formula & space group & case & functional & remark & result \\
\hline
ordered BiI₀.₅Br₂.₅ & P1, #1 & - & r2SCAN+D3(BJ) & - & mean atomic volume 37.1 Å³/atom \\
LaNi₂Al₃ & P6/mmm, #191 & neutral aluminum vacancy, 36-atom supercell, referenced to the pure elements & DFT-HSE06 & doubtful: it includes the strain energy of another functional's geometry & formation enthalpy 2.37 eV \\
Ti₂NiB₂ & P4/mbm, #127 & - & DFT-HSE06 & - & DOS near E_F (about ±0.4 eV) 0.321 states/eV per atom \\
willemite-II Si3N4 & I-43d & C substituting for N, 1 in 16 & mBJ & - & cell spin magnetic moment 1 Bohr magnetons; highest spin magnetic moment among all atomic sites 0.411 Bohr magnetons \\
orthorhombic CuGeO₃ & Pmma, #51 & 2D sheet, 1L & LDA+U & not the ground state & electron affinity (EA) 6.19 eV \\
CoCuAl3 & R3m & (11-20) surface, 8.2 Å film & DFT-HSE06 & - & net spin moment 0.35 μB per atom \\
TiVO₄ (001) & C2/m, #12 & 18.5 Å thick & DFT-PBEsol & - & E_surf 0.65 J/m2 \\
rocksalt SnSe (110) & Fm3̄m, #225 & 6.3 Å thick & DFT-PBEsol & - & E_surf 0.54 J/m2 \\